DFT results

The etch step (*O)SiF3 + CH2F2(g) → *OCH2F + SiF4(g) (CH2F2 breaking the last Si-O back bond; once the site has reacted with 2 HF) on amorphous SiO2 with 4.1 OH per nm² (at the Si that starts bonded to F at 1.56, F at 1.57, F at 1.57 and O at 1.60 Å, whose 1.60 Å bond breaks, 1.45 nm² cell) was studied in r²SCAN+rVV10 (remark: one patch of a glass that a learned potential made; one site of one small amorphous model; the surface is metastable, as it has a lower form), where its Si-F distance at the transition state (a bond that the reaction forms) equals 1.68 Å, its O-C distance at the transition state (a bond that the reaction forms) equals 2.38 Å, its scissile F–C bond length in the transition structure equals 2.37 angstrom, its scissile Si–O bond length in the transition structure equals 1.67 angstrom and its ν_imag(TS) (lower bound) equals 200 cm⁻¹.
The etch step (*Si)SiH2Cl + HF(g) → *SiH + SiH2ClF(g) (HF breaking the last Si-Si back bond) on Si(111) capped by a monolayer of H, one on each topmost Si (1.15 nm^2 surface supercell) was studied in r²SCAN+rVV10, where its r(Si-F) at the TS, bond formed equals 1.94 angstrom, its r(Si-H) at the TS, bond formed equals 1.81 angstrom, its F-H separation at the saddle point (bond broken in the reaction) equals 1.19 angstrom, its r‡(Si-Si), bond cleaved in the reaction equals 2.57 angstrom and its lower bound on ν‡, the imaginary frequency at the saddle point equals 1012 cm⁻¹.